Simulation summary

compound  space group  system  theory  result
Sc5Al3  C2/m, monoclinic  Ga_{Al} center (next to 12 Sc), 1 out of 12  r2SCAN meta-GGA  lattice constant a 6.113 Å; lattice constant b 6.114 Å; lattice constant c 9.305 Å; mean distance from the doped site to its 12 nearest neighbours 3.140 Å; change in volume per atom -0.420 %
Ag4InBi  F-43m  Al substituting for In, 1 in 4  r2SCAN meta-GGA  lattice constant a 7.942 Å; mean distance from the doped site to its 16 nearest neighbours 3.276 Å; change in volume per atom -0.504 %